With r2SCAN+rVV10 on rev-vdW-DF2 geometries, we obtain for an ordered monolayer of the phosphonic acid C2H7O3P (R-PO(OH)2 → RPO3H* + H*, R = ethyl, H* on a surface anion) on unfunctionalized GaN(101̄0) (molecules packed at 2.43 per nm², 2 to a cell) (remark: this kind of calculation missed its lab check; such changes were mostly too negative; protons moved, so the layer isn't quite the equation's product) a Φ_coated − Φ_uncoated (step in E_vac at zero band bending) of 0.57 eV.
With HSE06 ΔSCF on r2SCAN+rVV10 geometries, we obtain for a B atom (in BCl2; bonded to 2 Cl, and to 2 O of the surface) of reacted BCl3 (split into BCl2 (on Ga and O) and Cl (on Ga)) on bare (010) β-Ga₂O₃ (at a coverage of 0.73/nm²) (remark: not checked against measurements; the surface is metastable, as it has a lower form; other products may be lower) a shift in B 1s core ionisation energy relative to boron attached to 3 Cl in BCl₃ gas of -0.70 eV.
Calculations on a Si vacancy with added 2 H near the interface of HfO2/SiO2 on Si(001) (top interface SiO₂/Si(001), no. 1, 3.0 Å on the Si side) with DFT-r2SCAN (remark: one site in one model; a nearby site is lower; a lower state of another sort isn't counted; not checked against measurements) yield a total detachment energy of 2 H to free atoms at unchanged charge state +1 of 6.28 eV, a total detachment energy of 2 H to free atoms at unchanged charge state 0 of 6.53 eV, a total detachment energy of 2 H to free atoms at unchanged charge state -1 of 6.14 eV, an energy to remove 2 H atoms to the free-atom limit, Fermi level at the top of the Si valence band of 6.48 eV and an energy to remove 2 H atoms to the free-atom limit, Fermi level at the Si midgap of 6.50 eV.
With r2SCAN+rVV10 + harmonic transition-state theory on rescaled r2SCAN geometries and vibrations, we obtain for Fᵢ diffusion in hexagonal titanium aluminum nitride (Ti₂AlN) (P6₃/mmc) (in the (001) plane, along the fastest direction, HF and H₂ at 1 bar each, hypothetical dilute solid solution with no compound phases) (remark: not checked against measurements; one saddle of the network is mostly a move of host atoms, with an assumed prefactor) a log10 permeability in atoms/(m·s) at 100 °C of 1.5, a log10 permeability in atoms/(m·s) at 400 °C of 8.8 and a log10 permeability in atoms/(m·s) at 800 °C of 12.3.
With LAK with a full core hole on r2SCAN geometries, we obtain for an O atom (neighbours Ga at 1.89 Å (which has 4 O), Ga at 1.92 Å (4 O), Ga at 1.97 Å (6 O), Zn at 2.07 Å (6 O)) in amorphous Ga-Zn-O with Ga:Zn = 5:1 (quenched structure 3, no defects, broadening of 1 eV, energy axis shifted so the ZnO peak matches experiment) (remark: not checked against measurements; a learned potential made the glass) an O K-edge σ_abs at peak 1 of 3 of 1.35 Mb, a σ_abs at O K-edge peak 2 of 3 of 0.86 Mb and an oxygen K-edge X-ray absorption cross section at peak 3 of 3 of 0.52 Mb.
With DFT-r2SCAN, we obtain for Ir migration by the vacancy mechanism in Re (P63/mmc) (on Re's site, paired with a vacancy of Re) (remark: this method missed its lab check on differences between solutes) an activation energy for diffusion including vacancy formation, thermal equilibrium vacancies of 5.67 eV and an E_a for diffusion at constant c_v of 2.41 eV.
Calculations on an interstitial H atom neighboring a Sc dopant on a Zr site in monoclinic zirconium(IV) oxide (charge -1, spin 1/2, about C1 symmetry, nucleus: Sc with 7 O at 2.09 to 2.23 Å and 1 H at 2.27 Å, part of the defect, 4.18 Å from the atom with the most spin) with DFT-HSE06 (remark: not checked against measurements; this charge is never the stable one) yield a nuclear quadrupole coupling constant of ⁴⁵Sc of 5.84 MHz and a quadrupolar asymmetry parameter η_Q of 0.54.
Calculations on gaseous AsHF (name: fluorohydridoarsenic) with G0W0@ωB97X-D3(BJ)//ωB97X-D3(BJ) (remark: not checked against measurements) yield a binding energy of occupied level 1, counted from the highest, with levels of like energy grouped of 9.4 eV, a binding energy of occupied level 2, counted from the highest, with levels of like energy grouped of 11.4 eV, a binding energy of occupied level 3, counted from the highest, with levels of like energy grouped of 11.8 eV, a binding energy of occupied level 4, counted from the highest, with levels of like energy grouped of 14.9 eV, a binding energy of occupied level 5, counted from the highest, with levels of like energy grouped of 15.4 eV and a binding energy of occupied level 6, counted from the highest, with levels of like energy grouped of 15.8 eV.